Formula & Symmetry & Method & Remark & Energy of formation [eV/atom] \\
\hline
Hg$_4$ZnS$_4$Te & Imm2, orthorhombic & HSE06 & - & -0.4 \\
Ba$_2$ZnO$_2$Br$_2$ & C2/m, monoclinic & MS-PBEl & - & -2.2 \\
Hf$_2$Ti$_2$P & P-3m1, trigonal & r²SCAN & - & -0.4 \\
Si4Ge3Sn & R3m & r2SCAN+SOC & - & 0.1 \\
Ti$_5$W$_3$ & Cmmm, orthorhombic & HSE06 & doubtful: it includes the strain energy of another functional's geometry & 0.1 \\
Mn$_3$Sn & P4mm, tetragonal & LDA & - & 0.3 \\
Li2Sc2Se3Te & C2 & SCAN & doubtful: it includes the strain energy of another functional's geometry & -1.5 \\
La2NiCuGe2 & P-6m2 & HSE06 & - & -0.8 \\